Computed values

- C12H10N2S6 in P-1: r2SCAN+rVV10 volume 12.7 Å³/atom
- Zr2FeRh in P4/mmm, #123: DFT-r2SCAN mean interband ε2 from 800 to 2500 nm 39
- Fe2CoPtN in P4/mmm, #123: DFT-r2SCAN (remark: metallic, and in good metals electrons carry most of the heat) bulk over shear modulus 2.29, longitudinal sound speed 5.50 km/s, transverse sound speed 2.89 km/s, mean sound speed 3.23 km/s, Debye temperature 429 K, minimum lattice thermal conductivity 1.2 W/(m K)
- Ag6GaAl5 in C2/m, #12: DFT-r2SCAN unscreened plasma energy of free electrons 7.33 eV, least unscreened plasma energy over polarisations 6.38 eV, lowest plasmon 10.91 eV, plasmonic quality −ε1/ε2 at 633 nm 0.88, sunlight absorbed by an opaque piece 21 %, daylight through a 10 nm film 20 %
- Cs2Cu2NpSe4 in C2/m, #12: r2SCAN+rVV10 mean Bader basin volume (Cs) 35.6 Å³, mean Bader basin volume (Cu) 14.4 Å³, mean Bader basin volume (Np) 20.1 Å³, mean Bader basin volume (Se) 31.5 Å³
- Ti2GeSi in Amm2: DFT-r2SCAN states at the Fermi level per eV per atom of its element (Ti 3d) 0.53, states at the Fermi level per eV per atom of its element (Ge 4s) 0.004, states at the Fermi level per eV per atom of its element (Ge 4p) 0.046, states at the Fermi level per eV per atom of its element (Si 3p) 0.057
- TaNi6Al in P6_3/mmc, #194: DFT-r2SCAN electrons per atom (filled shells, Ta 5d) 4.1, band centre from the Fermi level (filled shells, Ta 5d) -3.57 eV, electrons per atom (filled shells, Ni 3d) 8.9, band centre from the Fermi level (filled shells, Ni 3d) -2.18 eV, electrons per atom (filled shells, Al 3p) 2.5, band centre from the Fermi level (filled shells, Al 3p) -4.43 eV
- Rb5ZnO2Te in P4/mmm, #123: r2SCAN+rVV10 net moment 0.09 μB/atom